## amorphous mixed oxide of indium, gallium and zinc in the atomic proportions 2:3:1, O atom (neighbours Zn at 1.92 Å (which has 4 O), Ga at 1.95 Å (4 O), In at 2.19 Å (5 O), In at 2.46 Å (6 O); 2.85 Å from the defect) at an O vacancy (charge 0; the missing O was bonded to 1 In and 2 Ga; nearest metals Ga at 1.6 Å, In at 1.7 Å, Ga at 2.2 Å, Zn at 2.9 Å and In at 3.1 Å)
LAK with a full core hole on r2SCAN geometries results
remark: such values missed their lab check; a learned potential made the glass
O K-edge NEXAFS onset shift referenced to the same atom without the defect: -0.10 eV
O K-edge XAS centroid shift vs. the same atom in the defect-free structure: 0.08 eV

## amorphous InGaZnO4 of low density (5.24 g/cm³), O atom (of those within 4 Å) whose 1s level changes most at an O vacancy (charge +2)
LAK with a full core hole on r2SCAN geometries results
remark: such values missed their lab check; a learned potential made the glass; some sites aren't minima in HSE06; most sites include a lasting rearrangement of the glass
avg. O K-edge XAS ΔE$_{onset}$ (3 sites bonded to 1 Ga + 2 Zn, ref. same atom without defect): -0.73 eV
avg. O K-edge XAS ΔE$_{onset}$ (3 sites bonded to 2 In + 1 Ga, ref. same atom without defect): -0.23 eV
ΔE$_{onset}$(O K-edge), defect minus pristine at the same atom, mean of 3 sites bonded to 2 In, 1 Ga and 1 Zn: -0.22 eV
avg. O K-edge XAS ΔE$_{onset}$ (4 sites bonded to 2 In + 1 Zn, ref. same atom without defect): -0.25 eV
avg. O K-edge XAS ΔE$_{onset}$ (3 sites bonded to 2 In + 2 Zn, ref. same atom without defect): 0.24 eV
ΔE$_{onset}$(O K-edge), defect minus pristine at the same atom, mean of 5 sites bonded to 1 In, 1 Ga and 1 Zn: 0.05 eV